Simulation summary

G0W0 from r²SCAN, before the exciton predicts that B1 S3 Y1 [Pna21] has a calculated Eg (G0W0, no excitonic correction) of 3.72 eV.

optB86b-vdW gives Pt3 Se4 Te2 [C2/m] an atomic volume of 22.2 A^3/atom.

DFT-r2SCAN gives EuAc3O4Se2 [P3m1] a calculated band-gap energy of 0.00 eV.

DFT-HSE06 predicts that the lutetium magnesium oxide Lu2MgO4 [Pbam] has a formation energy of -3.28 eV/atom.

r²SCAN+D4 predicts that C1 Cl4 Ti4 [P2/m] has a formation energy of -1.48 eV/atom.

DFT-r2SCAN gives the lanthanum copper manganese oxide LaCu4Mn3O12 [Im-3] an atomic volume of 9.9 A^3/atom.

DFT-r2SCAN predicts that Cs1 F10 Sb3 [Cm] has a magnetic moment of 0.00 μB/atom.

r²SCAN+rVV10 gives 3R-tungsten diselenide a magnetic moment of 0.00 μB/atom.

r²SCAN+rVV10 predicts that defect chalcopyrite HgIn2Te4 [I-4] has a ρ of 6.35 g/cm³ and an E_coh of 2.67 eV/atom. In experiments on it, the density is 6.3 g/cm³ (defect chalcopyrite, structure assignment marked uncertain).

DFT-HSE06 gives the potassium strontium bismuth fluoride KSrBiF6 [P-6] a calculated smallest direct gap of 6.88 eV, a ρ of 5.56 g/cm³ and a formation energy with respect to competing phases of 16 meV per atom.

DFT-r2SCAN predicts that the palladium thorium sulfide PdThS2 [Pnma] has a formation energy of -1.58 eV/atom.

DD-r²SCANH with spin-orbit coupling predicts that potassium hexachloroplumbate (K2PbCl6) [Fm-3m] has an Eg^dir − Eg (DD-r2SCANH) of 0.00 eV.

DFT-r2SCAN gives the Ba-Ir-In compound Ba2Ir3In [R-3m] a magnetic moment of 0.00 μB/atom.

G0W0 from HSE06 gives the Li-Ca-Bi compound LiCaBi [Pnma] a min. Eg^dir (G0W0, HSE06 start) of 1.51 eV and a difference between the lowest direct and fundamental band gaps (E_dir − Eg) from G₀W₀ on top of HSE06 of 0.01 eV.

r²SCAN+rVV10 predicts that the Rb-Ca-Bi compound RbCaBi [P4/nmm] has a formation energy with respect to competing phases of -84 meV per atom.

DFT-r2SCAN gives As1 Ge2 Mn3 [Cmcm] a FM stabilisation energy against the most favourable competing order of 95 meV per magnetic atom.